| Formula | Symmetry | Case | Functional | Remark | Surface energy per unit area [J/m^2] |
|---|---|---|---|---|---|
| (11$\bar{2}$0) Hg$_2$Zn$_3$Se$_2$Te$_3$ surface | #160 | t$_{film}$ = 4.3 Å | hybrid DFT (HSE06) | - | 0.16 |
| (100) CuSn$_2$GaO$_4$ surface | #12 | t$_{film}$ = 5.6 Å | r²SCAN+D3(BJ)-ATM | - | 0.43 |
| Ti2GeSi3 | Pmm2 | (110) surface, 6.7 Å film | DFT (r2SCAN) | - | 1.40 |
| (100) Sc$_4$Ge$_2$O surface | #139 | t$_{film}$ = 6.2 Å | DFT (PBEsol) | - | 1.40 |
| (001) Ga$_4$SiO$_8$ surface | #12 | t$_{film}$ = 15.1 Å | DFT (r2SCAN) | - | 1.61 |
| (010) AgCoF$_4$ surface | #65 | t$_{film}$ = 3.6 Å | MACE-MPA-0 (machine-learned potential) | not the ground state | 0.07 |
| MgHfAs2 | R3m | (11-20) surface, 9.5 Å film | BEEF-vdW | doubtful: it includes the strain energy of another functional's geometry | 0.99 |
| (11$\bar{2}$0) Pb$_3$SnO$_6$ surface | #148 | t$_{film}$ = 11.9 Å | DFT-LDA | doubtful: it includes the strain energy of another functional's geometry | 0.89 |
| (010) Ru$_2$PtCuAl$_2$ surface | #65 | t$_{film}$ = 12.6 Å | hybrid DFT (HSE06) | doubtful: it includes the strain energy of another functional's geometry | 2.63 |
| Ge2Si5C | Cm | (010) surface, 9.2 Å film | hybrid DFT (HSE06) | doubtful: it includes the strain energy of another functional's geometry | 0.97 |
| CaCuBi | P-62m | (10-10) surface, 18.6 Å film | HISS | doubtful: it includes the strain energy of another functional's geometry | 0.71 |
| (11$\bar{2}$0) Ti$_3$Ru$_4$Zn surface | #166 | t$_{film}$ = 10.7 Å | PET-MAD-S 1.6 (machine-learned potential) | - | 2.63 |
| CaNi2P4 | Fddd | (010) surface, 11.5 Å film | WC | doubtful: it includes the strain energy of another functional's geometry | 1.24 |
| (100) TiNb$_3$C$_2$N$_2$ surface | #139 | t$_{film}$ = 4.4 Å | hybrid DFT (HSE06) | doubtful: it includes the strain energy of another functional's geometry | 1.53 |
| (100) Pt$_2$PdB surface | #63 | t$_{film}$ = 8.4 Å | r²SCAN+SOC | doubtful: it includes the strain energy of another functional's geometry | 1.75 |
| (100) V$_7$Ru surface | #139 | t$_{film}$ = 8.4 Å | DFT (r2SCAN) | - | 2.82 |